formula & case & method & remark & C-H distance in the transition state (breaking bond) [Å] & magnitude of the transition state's imaginary frequency (rigid slab) [cm-1] & net Bader charge on the adsorbate in the transition state [e] & zero-point correction to the forward barrier [eV] \\
\hline
*CH3CHCHCH2 → *CH2CHCHCH2 + *H over Ru(10-15) & - & rev-vdW-DF2 & - & 1.39 & 653 & -0.33 & -0.12 \\
the reaction CH3CCH* → CH3CC* + H* on Mo(110) & - & rev-vdW-DF2 & - & 1.41 & 967 & -1.29 & -0.16 \\
the reaction CH3CH(CH3)OH* → CH3C(CH3)OH* + H* on Rh(111) precovered with 9.9 CO per nm² & 1.01 nm² cell & rev-vdW-DF2 & the barrier may be too low, as DFT didn't follow the whole path & 1.62 & 496 & 0.50 & -0.17 \\